First-principles data

Formula  System  Method  Remark  Result
near-interface N dangling bond with three Ga back bonds for SiO2 on polar-oriented Al0.25Ga0.75N  1.0 Å into the Al0.25Ga0.75N from interface 2, the N face, (000-1), of Al0.25Ga0.75N against SiO2, total charge +1, reaction: N-H + H on an anion → bare N + H2  HISS  one path at one site in one model; not checked against measurements  energy of the reaction's starting state measured from an isolated uncharged dangling bond, H2 in vacuum and a hole at the Al0.25Ga0.75N valence-band top -5.50 eV
undercoordinated N atom with a dangling bond and back bonds to two Ga and one Al near the interface between Al2O3 and (0001) Al0.25Ga0.75N  1.1 Å into the Al0.25Ga0.75N from interface 2, the N face, (000-1), of Al0.25Ga0.75N against Al2O3, total charge +1, reaction: among the atoms of N-H + H on an anion, a step that breaks N-H and O-H and forms N-H and O-H  HISS  one path at one site in one model; not checked against measurements  energy of the reaction's starting state measured from an isolated uncharged dangling bond, H2 in vacuum and a hole at the Al0.25Ga0.75N valence-band top -4.20 eV; energy of the final configuration relative to an isolated uncharged dangling bond, H2 in vacuum and a hole at the valence-band maximum of Al0.25Ga0.75N -4.20 eV